DFT results

We ran DFT-r2SCAN on Hf2Os6B (space group Fm-3m, No. 225) and found that its G-modulus is 126 GPa and its Young's modulus (Y) is 333 GPa.

When α-MnMoO4-type chromium vanadate is calculated with r²SCAN+U, the G-modulus is 63 GPa and the Young's modulus (Y) is 168 GPa.